DFT results

Q: What does r2SCAN+U give for orthorhombic chromic phosphate (#62)?
A: The m_e*[010] is 2.5 m_0, the electron m* (∥ c) is 4.3 m_0 and the effective mass of electrons along the crystallographic a axis is 33 m_0.